Computed values

## KLaP2S6 (P21/c, monoclinic)
r²SCAN results
band gap pressure coefficient: 21.7 meV/GPa
calculated volume deformation potential of the band gap aV: -0.52 eV
calculated logarithmic volume derivative of the minimum direct bandgap: -0.66 eV
K: 23.8 GPa

## SmMn(SeO3)2Cl (P-1, triclinic)
r2SCAN+U results
remark: 4f levels left out; 4f moments left out
band gap pressure coefficient: -15.2 meV/GPa
calculated volume deformation potential of the band gap aV: 0.72 eV
calculated logarithmic volume derivative of the minimum direct bandgap: 0.48 eV
d ln μ/d ln V of the magnetic moment μ: 0.00
K: 47.5 GPa

## lanthanum bismuth oxide (La2BiO5) (C2, monoclinic)
r²SCAN results
band gap pressure coefficient: 22.1 meV/GPa
calculated volume deformation potential of the band gap aV: -2.02 eV
calculated logarithmic volume derivative of the minimum direct bandgap: -3.08 eV
K: 91.6 GPa

## OsOF4 (P21/c, monoclinic)
r2SCAN+rVV10 results
band gap pressure coefficient: -19.3 meV/GPa
calculated volume deformation potential of the band gap aV: 0.34 eV
calculated logarithmic volume derivative of the minimum direct bandgap: 0.36 eV
K: 17.9 GPa

## K2VO2(PO4) (P21/c, monoclinic)
r²SCAN results
band gap pressure coefficient: 10.4 meV/GPa
calculated volume deformation potential of the band gap aV: -0.24 eV
calculated logarithmic volume derivative of the minimum direct bandgap: -0.28 eV
K: 23.0 GPa

## Rb2Zn3(P2O7)2 (P21, monoclinic)
r²SCAN results
band gap pressure coefficient: 60.9 meV/GPa
calculated volume deformation potential of the band gap aV: -2.36 eV
calculated logarithmic volume derivative of the minimum direct bandgap: -2.78 eV
K: 38.8 GPa

## C14H24AuKN2O6S2 (P-1, triclinic)
r2SCAN+rVV10 results
band gap pressure coefficient: 23.3 meV/GPa
calculated volume deformation potential of the band gap aV: -0.28 eV
calculated logarithmic volume derivative of the minimum direct bandgap: -0.46 eV
K: 12.1 GPa

## NiSb(PO4)2 (P21/m, monoclinic)
r2SCAN+U results
band gap pressure coefficient: -5.4 meV/GPa
calculated volume deformation potential of the band gap aV: 0.30 eV
calculated logarithmic volume derivative of the minimum direct bandgap: -0.18 eV
d ln μ/d ln V of the magnetic moment μ: 0.03
K: 56.0 GPa